r2SCAN meta-GGA predicts that an O atom (bonded to 3 In; 3.83 Å from the defect) at interstitial H (charge -1; as H on metal; nearest metals Ga at 1.8 Å, In at 2.0 Å, Zn at 2.3 Å, Ga at 2.9 Å and In at 3.2 Å) in amorphous InGaZnO$_4$ (remark: such values missed their lab check; a learned potential made the glass; usually not the lowest form at this charge; includes a lasting rearrangement of the glass) has a quadrupole coupling C_Q of ¹⁷O of 4.71 MHz and a field-gradient asymmetry η of 0.26.